[HSE06] O-deficient site (V_O) with added S close to the a-Al2O3/a-InGa3Zn2O8 interface, 0.7 Å into the amorphous Al2O3 from interface 1 (remark: one site in one model; its depth differs with its charge): net spin moment (charge state +2) = 0.00 μB, length of the S atom's shortest bond, to O (charge state +2) = 1.673 Å, intrinsic atomic orbital (IAO) charge of the S atom (charge state +2) = 0.13 e
[HSE06] an adatom of Pt on free-standing monolayer h-BN (remark: such sites, shapes and spins missed their lab check): net spin moment (charge -1) = 1 μB, distance from the Pt atom to its nearest neighbour, N (charge -1) = 2.16 Å, Bader charge of the Pt atom (charge -1) = -0.62 e
[HSE06] Pt on Mo's site beside an adatom of H in free-standing monolayer 2H-MoS2 (remark: the spin is unsure; may be a broken-symmetry spin state; such sites, shapes and spins missed their lab check): net spin moment (charge +1) = 0.0 μB
[HSE06] an O vacancy with added NH near the interface of amorphous SiO2 on amorphous InGaZnO4 (model 2), 2.3 Å into the amorphous InGaZnO4 from interface 1 (remark: one site in one model): net spin moment (charge state 0) = 0.00 μB
[HSE06] O-deficient site (V_O) with added H close to the a-Al2O3/a-InGaZn4O7 interface, 6.4 Å into the amorphous InGaZn4O7 from interface 1 (remark: one site in one model; the passivant doesn't stay bonded at the defect): net spin moment (charge state +1) = 0.00 μB, length of the H atom's shortest bond, to O (charge state +1) = 0.987 Å, intrinsic atomic orbital (IAO) charge of the H atom (charge state +1) = 0.37 e
[HSE06] V_O near the a-HfO2/a-InGa3Zn2O8 interface, 2.0 Å into the amorphous HfO2 from interface 1, at a site bonded to 3 Hf + 1 Zn (remark: one site in one model; a charge may be bound only by the small cell): net spin moment (charge state +1) = 1 μB, shortest distance across the vacancy, Hf-Zn (charge state +1) = 3.23 Å, largest Hirshfeld spin of one atom, on Hf (charge state +1) = 0.22 μB
[HSE06] an O vacancy with 2 N in place of 2 O beside it near the interface of amorphous Al2O3 on amorphous InGaZnO4, 0.2 Å into the amorphous InGaZnO4 from interface 1 (remark: one site in one model): net spin moment (charge state +4) = 0.00 μB
[HSE06] Br substitutional at the Se site of freestanding single-layer 2H-WSe2 (remark: such sites, shapes and spins missed their lab check): net spin moment (charge +1) = 0.0 μB, distance from the Br atom to its nearest neighbour, W (charge +1) = 2.58 Å, Bader charge of the Br atom (charge +1) = -0.43 e, net spin moment (charge 0) = 1 μB, distance from the Br atom to its nearest neighbour, W (charge 0) = 2.62 Å, Bader charge of the Br atom (charge 0) = -0.47 e
[HSE06] O substitutional at the Te site of freestanding single-layer 2H-WTe2 (remark: such sites, shapes and spins missed their lab check): net spin moment (charge 0) = 0.0 μB, distance from the O atom to its nearest neighbour, W (charge 0) = 2.06 Å, Bader charge of the O atom (charge 0) = -1.19 e, net spin moment (charge -1) = 1 μB, distance from the O atom to its nearest neighbour, W (charge -1) = 2.05 Å, Bader charge of the O atom (charge -1) = -1.18 e
[HSE06] a Si dangling bond (backed by two Si and one O) with added NH2 near the interface of HfO2 on Si(001), 0.5 Å into the Si from interface 1, the upper (001) face of Si against HfO2 (remark: one site in one model): net spin moment (charge state 0) = 0.00 μB
[HSE06] an O vacancy near the interface of SiO2 on Si0.5Ge0.5(001) strained to Si, 2.1 Å into the amorphous SiO2 from interface 2, at a site bonded to 2 Si (remark: one site in one model; the defect moves or rebonds away from this site): net spin moment (charge state +2) = 0.00 μB, shortest distance across the vacancy, Si-Si (charge state +2) = 4.83 Å
[HSE06] V_O defect in the interface region of Al2O3 on Al0.25Ga0.75N(0001), 2.7 Å into the amorphous Al2O3 from interface 1, the Ga face, (0001), of Al0.25Ga0.75N against Al2O3, at a site bonded to 4 Al (remark: one site in one model): net spin moment (charge state +1) = 1 μB, shortest distance across the vacancy, Al-Al (charge state +1) = 2.61 Å, largest Hirshfeld spin of one atom, on Al (charge state +1) = 0.22 μB
[HSE06] Si vacancy near the interface of SiO2 on Si(001) under 1.5% biaxial tension, 7.6 Å into the Si from interface 1, at a site bonded to 4 Si (remark: one site in one model; the defect moves or rebonds away from this site): net spin moment (charge state -2) = 0.00 μB, shortest distance across the vacancy, Si-Si (charge state -2) = 2.44 Å
[HSE06+D3(BJ)] dangling bond on oxygen bridging two hafnium atoms, with hydrogen introduced, near the interface of an amorphous HfO2 film on a single layer of WSe2, 1.4 Å into the amorphous HfO2 from interface 2 (remark: one site in one model): net spin moment (charge state 0) = 0.00 μB
[HSE06] unsaturated bond on a Ge atom bonded to three other Ge atoms, close to the interface of GeO2 on Ge(001), model 2, 2.3 Å into the Ge from interface 1 (remark: one site in one model): net spin moment (charge state +1) = 0.00 μB, length of the Ge atom's shortest bond, to Ge (charge state +1) = 2.384 Å, intrinsic atomic orbital (IAO) charge of the Ge atom (charge state +1) = 0.18 e
[r2SCAN] K_i in a-Si:H ([H] = 10 at.%), charge +1, mean over cells (remark: a learned potential made the glass; charge or spin leaves the guest in some cells; a saddle is unconfirmed): net spin moment (at the transition state of migration) = 0 μB, distance from K to its nearest atom (at the transition state of migration) = 2.42 Å, strain energy of the glass (at the transition state of migration) = 2.32 eV